When an O atom (bonded to 3 In; to 4 In without the defect; 3.29 Å from the defect) at an O vacancy holding one H (charge +1; as H on metal; the missing O was bonded to 3 In and 1 Ga; nearest metals Ga at 1.7 Å, In at 2.3 Å, In at 2.6 Å, In at 2.7 Å and In at 3.3 Å) in amorphous In-Ga-Zn-O (In:Ga:Zn = 3:1:1) is calculated with r²SCAN (remark: such values missed their lab check; a learned potential made the glass; the sign means little, as η is near 1), the quadrupole coupling C_Q of ¹⁷O is -4.58 MHz and the field-gradient asymmetry η is 0.95.
We ran ωB97M-V//r2SCAN+rVV10 with a CCSD(T) cluster correction on the reaction O-SiMe2(NMe2)* + NH2 → O-SiMe2(NMeCH2)* + NH3 (hydrogen abstraction by a radical; following O-H* + SiMe2(NMe2)2 → O-SiMe2(NMe2)* + HNMe2; the grafted Si is bonded to one O of the surface) on α-cristobalite SiO2(101) with 4.9 single silanols per nm² (1.63 nm² cell) (remark: not checked against measurements; depends on whether the radical takes a hydrogen bond) and found that its activation barrier (from the adsorbed state) is 0.35 eV, its transition-state energy (relative to the separated reactants) is 0.29 eV, its reverse barrier (from the adsorbed products) is 1.00 eV and its overall barrier (largest rise from any state to a later one, desorption included) is 0.35 eV.
We ran HSE06 on r2SCAN geometries on an O atom (bonded to 2 In and 1 Zn at 1.92 to 2.13 Å) in amorphous In-Ga-Zn-O (In:Ga:Zn = 3:1:2) (defect-free quenched configuration #2) (remark: such values missed their lab check; a learned potential made the glass; the sign means little, as η is near 1) and found that its quadrupole coupling C_Q of ¹⁷O is 5.70 MHz.
We ran RPBE//rev-vdW-DF2 on the reaction cyclo[CCCH2CH2CCCH2CH]* + O* → cyclo[CCCH2CH2CCCHCH]* + OH* on Ru(0001) (remark: not checked against measurements) and found that its reaction energy (each species adsorbed separately) is 0.43 eV.